| Compound | System | Functional | Remark | Result |
|---|---|---|---|---|
| Ru(0001) fully covered with fcc-site H | C atom (in a molecule with no bond to the surface; bonded to 3 H and N; one of 2 alike) of intact adsorbed SiMe3(NMe2), coverage 0.99 × 10¹⁴ cm⁻² | PBEsol ΔSCF on r²SCAN+rVV10 geometries | its lab check passed, but had no case like this | C 1s core-level binding energy relative to E_F (calibrated against one experimental peak) 285.01 eV |
| bare, unpassivated (10-10) AlN | C atom (in C4H10Al; bonded to 3 H and C; C-C 1.54 Å) of reacted AlEt3 (split into C4H10Al (on Al and N) and C2H5 (on Al)), coverage 1.08 × 10¹⁴ cm⁻² | r²SCAN ΔSCF on r²SCAN+rVV10 geometries | its lab check passed, but had no case like this; other products may be lower | C 1s BE (vs. E_vac of the adsorbate-free surface, one-point calibration to experiment) 290.37 eV |
| pristine Co(0001) | C atom (in CH3; bonded to 3 H, and to 3 Co of the surface) of the adsorbed product of the step GaMe3 → GaMe2* + Me*, coverage 1.19 × 10¹⁴ cm⁻² | r²SCAN ΔSCF on r²SCAN+rVV10 geometries | its lab check passed, but had no case like this; the product may have lower forms | C 1s core-level binding energy relative to E_F (calibrated against one experimental peak) 283.77 eV |
| OH/H-terminated Si(100)-(2×1) (one of each per dimer, all OH on the same side of the dimer row) | C atom (in CH2; bonded to 2 H, and to 2 Si of the surface) of reacted CH2 (inserted into a surface Si-Si bond), coverage 0.85 × 10¹⁴ cm⁻² | PBEsol ΔSCF on r²SCAN+rVV10 geometries | the surface is metastable, as it has a lower form; other products may be lower | C 1s BE (vs. E_vac of the adsorbate-free surface, one-point calibration to experiment) 288.15 eV |
| Al2O3 (amorphous, 7.2 surface OH per nm²) | C atom (in a molecule with no bond to the surface; bonded to H, 2 C and Mo; one of 12 alike) of intact adsorbed Mo(C6H6)2, coverage 0.90 × 10¹⁴ cm⁻² | HSE06 ΔSCF on r²SCAN+rVV10 geometries | its lab check passed, but had no case like this; one small patch, and a learned potential made the glass; the surface is metastable, as it has a lower form | C 1s BE (vs. E_vac of the adsorbate-free surface, one-point calibration to experiment) 289.30 eV |
| bare wurtzite ZnO(10-10) | C atom (in C5HF6O2; bonded to 3 F and C; one of 2 alike) of reacted hexafluoroacetylacetone (enol) (split into C5HF6O2 (on Zn) and H (on O)), coverage 0.75 per nm² | HSE06 ΔSCF on r²SCAN+rVV10 geometries | its lab check passed, but had no case like this; other products may be lower | C 1s BE (vs. E_vac of the adsorbate-free surface, one-point calibration to experiment) 297.76 eV |
| pristine monoclinic HfO2(-111) | C atom (bonded to O and W; one of 5 alike) of intact adsorbed W(CO)6, coverage 0.76 × 10¹⁴ cm⁻² | r²SCAN ΔSCF on r²SCAN+rVV10 geometries | its lab check passed, but had no case like this | C 1s BE (vs. E_vac of the adsorbate-free surface, one-point calibration to experiment) 292.21 eV |
| bare, unpassivated (111) Cu2O | C atom (bonded to 3 H and Si; one of 3 alike) of intact adsorbed SiMe3Cl, coverage 0.81 × 10¹⁴ cm⁻² | PBEsol ΔSCF on r²SCAN+rVV10 geometries | its lab check passed, but had no case like this; another termination may be more stable; the surface is metastable, as it has a lower form; includes a rearrangement of the slab; at best metastable, as a reacted form is lower | C 1s BE (vs. E_vac of the adsorbate-free surface, one-point calibration to experiment) 289.77 eV |